{"formula": "Hf3TaC4", "sg": "Cmmm", "xc": "SOGGA", "atomic volume [Å3/atom]": 12}
{"formula": "Cu2InGaSe2Te2", "sg": "C2", "case": "(001) plane strained biaxially by +3%", "xc": "r2SCAN+rVV10", "atomic volume [Å3/atom]": 27}
{"formula": "Ra2AsI", "sg": "R-3m", "xc": "r2SCAN meta-GGA", "atomic volume [Å3/atom]": 46}
{"formula": "CaZn3S2Se2", "sg": "Amm2", "xc": "PET-OMat-S (machine-learned potential)", "atomic volume [Å3/atom]": 23}